Crystal; System; Functional; Remark; Relative enthalpy at 298 K (vs. separated reactants) [kJ mol⁻¹]
intermediate of the gas-phase ligand exchange Ni(CH2CHCH2)Cp + AlCl3 → Ni(CH2CHCH2)Cl + AlCpCl2; singlet, with both the old and the new bonds; PW6B95-D3(BJ)//ωB97X-D3(BJ); "not checked against measurements; spin-contaminated"; -77.6
intermediate in the gas-phase ligand-exchange reaction CuCl + AlH(CH₃)₂ → CuH + Al(CH₃)₂Cl; singlet, with both the old and the new bonds; PW6B95-D3(BJ)//ωB97X-D3(BJ); not checked against measurements; -185.4
the product complex of the gas-phase abstraction MoO2F2 + H → MoO2F + HF; doublet; PBE0-D3(BJ)//ωB97X-D3(BJ); not checked against measurements; -56.2
prereaction complex for the insertion SiH₃CH₃(g) + SiH₂(g) → CH₃SiH₂SiH₃(g); singlet; ωB97M-V//ωB97X-D3(BJ); not checked against measurements; -49.6
the reactant complex of the gas-phase protolysis MoO2Br2 + HCOOH → MoO2(HCOO)Br + HBr; singlet; PW6B95-D3(BJ)//ωB97X-D3(BJ); not checked against measurements; -42.6
the reactant complex of the gas-phase ligand exchange MoOF4 + SiH(CH3)3 → MoH(O)F3 + SiF(CH3)3; singlet; ωB97M-V//ωB97X-D3(BJ); not checked against measurements; -31.3
the reactant complex of the gas-phase reaction Ru(C6H6) + Si(OH)(NH2)3 → RuH(OSi(NH2)3)(C6H6); "triplet; second reactant: a molecular model of a silanol on nitride; surface modeled: silicon nitride"; r2SCAN-D4//ωB97X-D3(BJ) (ωB97X-V for some structures); not checked against measurements; -129.7
the product complex of the gas-phase reaction Hf(CH3O)3Cp + Si(OH)(NH2)3 → Hf(OSi(NH2)3)(CH3O)2Cp + CH3OH; "singlet; second reactant: a molecular model of a silanol on nitride; surface modeled: silicon nitride"; ωB97M-V//ωB97X-D3(BJ); not checked against measurements; -81.6
reactant complex of the gas-phase reaction Ru(cyclo[CHCHCHCHN])(EtCp) + Si(OH)(NH2)3 → Ru(cyclo[CHCHCHCHN])(OSi(NH2)3) + EtCpH; "singlet; second reactant: a molecular model of a silanol on nitride; surface modeled: silicon nitride; EtCpH: 1-ethylcyclopentadiene"; ωB97M-V//ωB97X-D3(BJ); not checked against measurements; -38.5
the reactant complex of the gas-phase ligand exchange NbBr5 + SiH3N(CH3)2 → Nb(N(CH3)2)Br4 + SiH3Br; singlet; r2SCAN-D4//ωB97X-D3(BJ); not checked against measurements; -51.7
encounter complex in the gas-phase addition reaction of MoOCl₄ with NH₃ yielding Mo(NH₂)(OH)Cl₄; singlet; PW6B95-D3(BJ)//ωB97X-D3(BJ); not checked against measurements; -57.1
MoOClF₃···SiF(OSiH₃)₃ product complex formed from MoOF₄ and SiCl(OSiH₃)₃ in the gas phase; "singlet; second reactant: a molecular model of a chloride; surface modeled: silica"; r2SCAN-D4//ωB97X-D3(BJ); not checked against measurements; -80.0
VCl₃···SiH₃Cl product complex formed by gas-phase abstraction from VCl₄ by SiH₃; triplet; ωB97M-V//ωB97X-D3(BJ); not checked against measurements; -270.2
intermediate in the gas-phase ligand-exchange reaction Rh(CH₂CHCH₂)(CO)₂ + BH₃ → RhH(CO)₂ + BH₂CH₂CHCH₂; singlet, with both the old and the new bonds; ωB97M-V//ωB97X-D3(BJ); not checked against measurements; -78.7
the reactant complex of the gas-phase reaction Hf(N(CH3)2)3Cp + Si(NH2)4 → Hf(NHSi(NH2)3)(N(CH3)2)3 + CpH; "singlet; second reactant: a molecular model of an amino group; surface modeled: silicon nitride"; PBE0-D3(BJ)//ωB97X-D3(BJ); not checked against measurements; -27.1
reactant-complex minimum on the gas-phase potential energy surface for CH₃CH₂SH + Si(OH)(OSiH₃)₃ → H₂O + Si(OSiH₃)₃(SCH₂CH₃); "singlet; second reactant: a molecular model of a lone silanol; surface modeled: silica"; PW6B95-D3(BJ)//ωB97X-D3(BJ); not checked against measurements; -29.7